Calculated properties

Ag2SiO3 (Cmc21, No. 36); r2SCAN+rVV10; bulk modulus: 94 GPa
Mn3PtS6 (C2/m, No. 12); DFT-r2SCAN; bulk modulus: 54 GPa